Calculated properties

When AgAlSeSO8 (C2/m, #12) (ordered, space group C2/m, 0% unlike pairs) is calculated with BEEF-vdW (remark: doubtful: it includes the strain energy of another functional's geometry), the formation energy is -1.3 eV/atom. We ran DFT-r2SCAN on PdSi2 (I4/mmm) and found that its formation energy is 0.1 eV/atom. When KSn2As2 (R-3m) is calculated with DFT (LDA) (remark: doubtful: it includes the strain energy of another functional's geometry), the formation energy is -0.3 eV/atom. When C8H6Se2 (P2_1/c, #14) is calculated with optB88-vdW (remark: doubtful: it includes the strain energy of another functional's geometry), the formation energy is 0.1 eV/atom. When Mg2Zn3Te2O3 (P1, #1) is calculated with MACE-MPA-0 (machine-learned potential), the formation energy is -1.3 eV/atom. We ran PET-OMat-S (machine-learned potential) on BeCd3S4 (I-42m) and found that its formation energy is -0.7 eV/atom. We ran PET-OMat-S (machine-learned potential) on PbHg4SeTe4 (Imm2, #44) and found that its formation energy is -0.2 eV/atom. When ZrTiVN3 (P-3m1, #164) (ordered, space group P-3m1, 33% unlike pairs) is calculated with SevenNet-0 (machine-learned potential), the formation energy is -1.4 eV/atom. When Sc2PdNi3Al2 (P3m1, #156) is calculated with DFT-r2SCAN, the formation energy is -0.7 eV/atom. We ran RPA@PBEsol on MnAl2 (P4/mmm, #123) (remark: doubtful: it includes the strain energy of another functional's geometry) and found that its formation energy is -0.2 eV/atom. We ran DFT (LDA) on GeSnC (I-4m2, #119) (remark: doubtful: it includes the strain energy of another functional's geometry) and found that its formation energy is 0.7 eV/atom. We ran DFT-HSE06 on Sc2RuNi (Fm-3m, #225) (remark: doubtful: it includes the strain energy of another functional's geometry) and found that its formation energy is -0.7 eV/atom. When AlGaV2O8 (Cm, #8) is calculated with DFT-PBEsol, the formation energy is -2.4 eV/atom. We ran MACE-MPA-0 (machine-learned potential) on Zr7Te (Fm-3m, #225) and found that its formation energy is -0.2 eV/atom. When FeRh2Te4 (P-1, #2) is calculated with DFT-PBEsol, the formation energy is -0.3 eV/atom. When WSb2 (Pnnm, #58) is calculated with DFT-r2SCAN, the formation energy is 0.4 eV/atom. We ran DFT-r2SCAN on TaMn4Al3 (P4/mmm, #123) (remark: doubtful: the run may have ended in a false, metastable or unconverged electronic or spin state) and found that its formation energy is -0.2 eV/atom. We ran DFT-HSE06 on Hg4SSe2Te (R3m, #160) (remark: doubtful: it includes the strain energy of another functional's geometry) and found that its formation energy is -0.3 eV/atom. We ran SevenNet-0 (machine-learned potential) on Y2Pt4ZnGa3 (P-4m2) and found that its formation energy is -0.9 eV/atom. We ran optPBE-vdW on Mn2Fe5Ni3 (P2/m, #10) (remark: doubtful) and found that its formation energy is 0.0 eV/atom. We ran PBEsol+D3(BJ) on CsHg2AlTe4 (I222, #23) (remark: doubtful: it relaxed to a cell whose proportions differ from the given one's by over 8%) and found that its formation energy is -0.4 eV/atom. When Cd2Sn5S7 (R3m, #160) is calculated with MACE-MPA-0 (machine-learned potential), the formation energy is -0.4 eV/atom. When AuSi4P2 (C2/m) is calculated with DFT-PBEsol, the formation energy is 0.0 eV/atom. We ran r2SCAN-L on LiCuGa2Se2S2 (C2, #5) and found that its formation energy is -0.8 eV/atom. When W3MoSe8 (P-6m2, #187) is calculated with SG4 (remark: doubtful: it includes the strain energy of another functional's geometry), the formation energy is -0.6 eV/atom. We ran DFT-PBEsol on MoAg2Co (Cmcm) and found that its formation energy is 0.5 eV/atom. We ran RPA@r2SCAN on As2O2Se (I4/mmm, #139) and found that its formation energy is -0.5 eV/atom. When GdAu2Ge2 (I4/mmm, #139) is calculated with BEEF-vdW (remark: doubtful: it includes the strain energy of another functional's geometry), the formation energy is -0.4 eV/atom. We ran PET-OMat-S (machine-learned potential) on La3Ir7Pd2 (R-3m, #166) and found that its formation energy is -0.6 eV/atom. We ran DFT-PBEsol on TaNi6Sb (P4/mmm, #123) and found that its formation energy is -0.3 eV/atom. We ran DFT-PBEsol on Hf3Fe4Ga (R-3m, #166) and found that its formation energy is -0.4 eV/atom. When CsIBr6 (R-3, #148) is calculated with PET-MAD-S 1.6 (machine-learned potential), the formation energy is -0.7 eV/atom.